Lu3ScH4O4Se4 in Cm | AM05 (remark: doubtful: it includes the strain energy of another functional's geometry) | ΔE_mix vs. P21/m LuHOSe and P21/m ScHOSe 3.114 meV/atom
TaFeB4 (11-20) surface in P6/mmm, slab thickness = 6.2 Å | r2SCAN meta-GGA (remark: doubtful: the cells may be in different spin or electronic states, so their differences needn't come from the stated change) | DOS within ~0.2 eV of EF 0.336 states/eV per atom